Simulation summary

Task: estimate the r2SCAN+rVV10 result for an F atom (bonded to Cl; F-Cl 1.70 Å) of intact adsorbed ClF3 on amorphous HfO$_2$ with a surface fluorine density of 6.7 nm⁻² (at a coverage of 0.84/nm²) (remark: one small patch, and a learned potential made the glass; the surface is metastable, as it has a lower form; partly dissociated, with a bond stretched by over 18%; at best metastable, as a reacted form is lower).
Answer: height above the adsorbate-free surface's top heavy atom 0.8 Å